First-principles data

## LaSc5Zn4 (P4/mmm), (101) surface, 6.5 Å film
r2SCAN meta-GGA results
mean NN distance: 2.849 Å
separation of the film's two opposite outermost atomic planes: 5.665 Å
minimum atomic pair distance r_min: 2.733 Å

## rutile WO2
r2SCAN meta-GGA results
DOS within ~0.4 eV of EF: 0.275 states/eV per atom

## As1 Cu4 (I4/m), (110)-oriented surface, 12.3 Å film
HSE06 hybrid DFT results
remark: doubtful: it includes the strain energy of another functional's geometry
surface energy γ: 1.23 J m⁻²

## TiSi3C4 (P3m1), Ta substituting for Ti (site 2 of 2), 25% Ta
DFT-LDA results
remark: doubtful
total magnetic moment per cell: 0.071 Bohr magnetons
highest spin moment of any atom: 0.024 Bohr magnetons

## Cd1 Mg2 O3 (Cmc21)
r2SCAN meta-GGA results
remark: doubtful: it includes the strain energy of another functional's geometry
E_form: -2.33 eV atom⁻¹

## Hf3 N1 (P6322), (11-20)-oriented surface, 8.3 Å film
HSE06 hybrid DFT results
remark: doubtful: it includes the strain energy of another functional's geometry
surface energy γ: 2.84 J m⁻²

## BiAsSe (Pnma), (110) surface, 7.0 Å film
HSE06 hybrid DFT results
ionization potential (IP): 4.95 eV

## O5 P1 V1 (P4/nmm)
TASK results
electron effective mass m*: 2.68 m0

## Nb1 Pt1 S2 Se2 (Pm), nanosheet, 3 layers
DFT (PBEsol) results
DOS within ~0.2 eV of EF: 0.532 states/eV per atom

## Y3RuNi2 (P4/mmm), (101) surface, 12.7 Å film
DFT-LDA results
remark: doubtful: it includes the strain energy of another functional's geometry
surface energy γ: 2.01 J m⁻²

## Mg4 Pd7 Pt1 Zr4 (Cm)
SevenNet-l3i5 (machine-learned potential) results
V/N: 18.3 Å3/atom

## In1 Pd12 Sb3 (P4/mmm), neutral antisite Pd on the Sb sublattice (PdSb) (site 2 of 2), 32-atom cell, from the pure elements
r2SCAN meta-GGA results
formation energy: 0.69 eV

## Al3 Ga2 O8 (C2/m), O-site P (PO) (site 1 of 3), 1 in 16
r2SCAN meta-GGA results
ΔE_sub: 4.64 eV

## Al2 C2 Mo1 Nb3 (P3m1)
N12 results
DOS within ~0.2 eV of EF: 0.409 states/eV per atom

## CrSb3S8 (R-3m), sheet, 1 layer
rVV10 results
cleavage energy: 0.36 J m⁻²

## Ba1 Bi2 Mg2 (I4/mmm), (101)-oriented surface, 4.4 Å film
HISS results
computed direct band gap: 1.278 eV

## D019 Fe3Ga (P63/mmc), (10-10) surface, 4.4 Å film
PBEsol+DMFT results
computed E_gap: 0.00 eV

## orthorhombic LaTiO3 (Pnma), (100) surface, 8.4 Å film
r2SCAN meta-GGA results
mean NN distance: 2.032 Å
separation of the film's two opposite outermost atomic planes: 7.427 Å
minimum atomic pair distance r_min: 1.832 Å

## Sc8As4S3 (C2/m), neutral Sc vacancy (next to 2 As and 3 S), 30-atom cell, from the pure elements
DFT (PBEsol) results
formation energy: 2.55 eV

## LaCu2AsP (Cmcm)
MACE-MPA-0 (machine-learned potential) results
K0: 85 GPa

## MgScCu2 (Fm-3m)
TM results
DOS within ~0.2 eV of EF: 0.658 states/eV per atom
average electron speed at the Fermi level: 5.094 10⁵ m/s

## H6 Os1 Sr2 (Fm-3m), (110)-oriented surface, 10.7 Å film
HSE06 hybrid DFT results
surface energy γ: 0.75 J m⁻²

## Co3 Cr1 (P63/mmc), (0001)-oriented surface, 7.8 Å film
TM results
remark: doubtful
magnetization M: 0.33 μB per atom

## bixbyite Gd2O3, Gd-site Rh (RhGd) (site 1 of 2), 1 in 16
B3LYP results
computed largest Eg near the Fermi energy: 4.134 eV
computed energy gap between occupied and unoccupied states: 4.134 eV
total magnetic moment per cell: 105 Bohr magnetons
highest spin moment of any atom: 6.910 Bohr magnetons
measured: undoped Gd2O3 (bixbyite, Ia-3): band gap 5.3 eV

## Ag1 Au1 H6 Rb2 (I4/mmm), neutral Ag monovacancy (VAg), 40-atom cell
HSE06 hybrid DFT results
total magnetic moment per cell: 1 Bohr magnetons

## InSb5Se4Te5 (Cm), sheet, 1 layer
rVV10 results
remark: doubtful
conduction band minimum below the vacuum level: 4.61 eV

## Rh2 Sn2 Sr1 (P4/nmm)
DFT (PBEsol) results
E_form: -0.63 eV atom⁻¹

## Ga3 La1 (P63/mmc)
DFT (PBEsol) results
DOS within ~0.4 eV of EF: 0.319 states/eV per atom

## Cr1 Nb3 (C2/m)
r2SCAN meta-GGA results
DOS within ~0.4 eV of EF: 1.026 states/eV per atom
GH: 37.97 GPa
Young's modulus (Voigt–Reuss–Hill average): 106.7 GPa
isotropic Poisson ratio (VRH): 0.405
longitudinal sound speed in the polycrystalline material: 5.333 km s⁻¹
transverse wave speed cT in a polycrystalline solid: 2.131 km s⁻¹

## CrB-type ScSi (Cmcm), Na at the Sc position, 1 in 14
HSE06 hybrid DFT results
ΔE_sub: 2.60 eV

## Mo1 Nb2 (I4/mmm), (001)-oriented surface, 19.4 Å film
r²SCAN+rVV10 results
workfunction: 3.93 eV

## Al6 Ni5 Pt1 (P4/mmm), neutral antisite Ni on the Pt sublattice (NiPt), 48-atom cell
HLE17 results
DOS within ~0.4 eV of EF: 0.341 states/eV per atom